Within r²SCAN + Kubo-Greenwood on PBEsol geometries, random substitution of aluminum by iridium in cubic Al [Fm-3m] (2.9 per 100 lattice sites, atoms at rest, averaged over directions) is found to have a residual electrical resistivity of 12.0 micro-ohm cm and a concentration-normalised residual resistivity of the defects of 4.2 μΩ cm per % of sites.
Within HSE06 ΔSCF on r²SCAN+rVV10 geometries, a C atom (bonded to 3 H and Al; one of 2 alike) of intact adsorbed AlMe2Cl on OH/H-terminated AlN(10-10) (one OH on each top-layer Al, one H on each top-layer N) (coverage 1.08 per nm²) (remark: its lab check passed, but had no case like this; the surface is metastable, as it has a lower form) is found to have a C 1s binding energy (referenced to the vacuum level of the adsorbate-free surface, calibrated to one measured line) of 287.88 eV.
Within LAK with a full core hole on r²SCAN geometries, an O atom (neighbours Zn at 1.96 Å (which has 3 O), Ga at 2.03 Å (3 O), In at 2.13 Å (5 O), Zn at 2.19 Å (4 O); 2.96 Å from the defect) at an O vacancy (charge 0; the missing O was bonded to 2 In, 1 Ga and 1 Zn; nearest metals Ga at 1.6 Å, In at 1.9 Å, Zn at 2.3 Å, In at 2.7 Å and Ga at 3.0 Å) in a-In–Ga–Zn–O with cation ratio In:Ga:Zn = 1:1:2 (1 eV broadening, energy scale calibrated to ZnO's measured peak) (remark: not checked against measurements; a learned potential made the glass; includes a lasting rearrangement of the glass) is found to have a maximum cross-section σ_max of the 1st of 2 O K-edge absorption peaks of 0.86 Mb and an oxygen K-edge photoabsorption cross section at peak 2 of 2 of 0.99 Mb.
Within PBEsol on HSE06 geometries, La on Zr's site next to La on Zr's site in monoclinic ZrO2 [P21/c] (charge -1, spin 1/2, about C1 symmetry, nucleus: Zr with 7 O at 2.07 to 2.20 Å, 2.18 Å from the atom with the most spin) (remark: this charge is never the stable one) is found to have a net spin within the atom's Voronoi cell of -0.014 electrons.
the elementary step CH3N(CH3)CH2C(CH3)O* → CH3N(CH3)CHC(CH3)O* + H* on the Al/Cu-terminated η2-CuAl(001) surface, with cell axes ordered b < c < a was studied in optB88-vdW//rev-vdW-DF2 (remark: not checked against measurements), where its ΔE_rxn (species adsorbed separately) equals 0.25 eV.
The reaction CCTBA → CO* + C11H10Co2O5* (dissociative adsorption) on adsorbate-free TiN(100) (1.16 nm² cell) was studied in r²SCAN+rVV10 (remark: a bond of the adsorbed molecule has already changed), where its ZPE correction to the adsorption energy of the unreacted adsorbed state equals -0.04 eV.
A surface Co atom (bonded to 9 Co, and to Cl of the adsorbate; 0.1 Å above the adsorbate-free surface's top heavy atom; one of 4 alike) beside intact adsorbed WCl5 on bare Co(0001) (coverage 1.19 per nm²) was studied in RPBE ΔSCF on r²SCAN+rVV10 geometries (remark: its lab check passed, but had no case like this; about the mean of a spin-split line), where its Co 2p3/2 CLS relative to the substrate component equals -0.24 eV.
Within PBEsol on rescaled r²SCAN geometries, S_{i} in trigonal Ta2N [P-31m] (S takes a site of N and pushes that atom out, under 1 bar each of H2S and H2, if no compound forms) (remark: not checked against measurements; the lowest interstitial has a host atom off its site, which may take a high barrier to reach; in the undisturbed crystal it would dissolve less, bind to vacancies more strongly and perhaps move faster) is found to have a log₁₀ solubility of S (S/host atomic ratio) at 100 °C of -39.5, a log₁₀ solubility of S (S/host atomic ratio) at 400 °C of -23.3 and a log₁₀ solubility of S (S/host atomic ratio) at 800 °C of -15.6.
A C atom (in a molecule with no bond to the surface; bonded to H, 2 C and Ru; one of 8 alike) of intact adsorbed Ru(EtCp)2 on H_fcc/Ru(0001) at θ_H = 1 (coverage 0.99 per nm²) was studied in PBEsol ΔSCF on r²SCAN+rVV10 geometries (remark: its lab check passed, but had no case like this; the hole is probably overscreened in this small cell), where its C 1s binding energy (referenced to the Fermi level, calibrated to one measured line) equals 284.42 eV.
Within r²SCAN-D4 on a saddle from the learned potential OrbMol-v2, Co(CH2CHCH2)(CO)3 + BCl3 → CoCl(CO)3 + BCl2CH2CHCH2 (gas-phase ligand exchange) (remark: not checked against measurements; DFT didn't confirm this saddle) is found to have an E(TS) − E(separated reactants), triplet path of 152.5 kJ/mol.
Mo_{i} in cubic ZnS was studied in HSE (remark: a lower state may be missing; less sure for a partly filled d or f shell; the host's gap may be too narrow; this method missed its lab check), where its ε(3+/2+) − Ev equals 0.81 eV, its Ec − ε(3+/2+) equals 2.57 eV, its ε(2+/+) − Ev equals 1.69 eV, its Ec − ε(2+/+) equals 1.69 eV, its ε(+/0) − Ev equals 2.59 eV and its Ec − ε(+/0) equals 0.78 eV.
Mn at the bcc Mo Σ13 (431)[-111] symmetric tilt boundary (most stable site, one solute atom per 1.01 nm²) was studied in r²SCAN, where its distance between the manganese solute and its closest molybdenum neighbor equals 2.45 angstrom, its net Bader charge of the Mn solute equals -0.07 e, its Hirshfeld spin moment of the Mn solute equals 2.72 μB and its V_Voronoi of the Mn solute equals 15.1 Å3.
gaseous WSCl4 (name: tetrachlorosulfidotungsten) was studied in binary-encounter-Bethe (BEB) theory on G0W0 levels//ωB97X-D3(BJ) (remark: not checked against measurements), where its Maxwellian electron-impact ionization rate coefficient at Te = 2 eV equals 4.5e-16 m³/s, its Maxwellian electron-impact ionization rate coefficient at Te = 3 eV equals 4.3e-15 m³/s, its Maxwellian electron-impact ionization rate coefficient at Te = 5 eV equals 3.1e-14 m³/s and its Maxwellian electron-impact ionization rate coefficient at Te = 10 eV equals 1.6e-13 m³/s.
Within GGA-PBEsol, the band of the O-H stretch of hydrogen-bonded OH bonded to Sn (one mode per cell) at the reacting site after the step O-SnMe3* + H2O → O-SnMe2(OH)* + CH4 (earlier: SnMe4 binds at O-H and loses Me as CH4) on amorphous InGaZnO4 with 6.9 OH per nm² (1.2 nm² cell) (remark: such values missed their lab check in r2SCAN+rVV10; one small patch, and a learned potential made the glass; another conformer than in r2SCAN+rVV10; the product may have lower forms) is found to have a harmonic vibrational frequency of 3070 1/cm.
the homogeneous gas reaction Zn(CH3)2 + O → Zn(CH2)(CH3) + OH (abstraction by O) was studied in ωB97M-V//ωB97X-D3(BJ), where its ΔrH(298 K) equals -10.5 kJ/mol, its molar Gibbs energy change on reaction at 100 °C and a pressure of 1 bar equals -21.8 kJ/mol, its molar Gibbs energy change on reaction at 200 °C and a pressure of 1 bar equals -25.1 kJ/mol, its molar Gibbs energy change on reaction at 300 °C and a pressure of 1 bar equals -28.5 kJ/mol and its molar Gibbs energy change on reaction at 400 °C and a pressure of 1 bar equals -31.9 kJ/mol.
an anatase TiO2/GeO2 (100) superlattice (2 and 2 cation planes in turn, stress-free, space group Pmna, the ideal anatase cell's axes) was studied in LDA (remark: the same calculation in r2SCAN+rVV10 missed its lab check), where its soft-mode frequency (E ∥ a) equals 292 1/cm, its ω_soft (E ∥ b) equals 279 1/cm, its soft-mode frequency ωs in the c direction equals 321 1/cm, its soft-mode fraction of the ionic dielectric constant along a equals 0.55, its relative contribution of the soft mode to the lattice dielectric constant along b equals 0.36 and its soft-mode fraction of the ionic dielectric constant along c equals 0.25.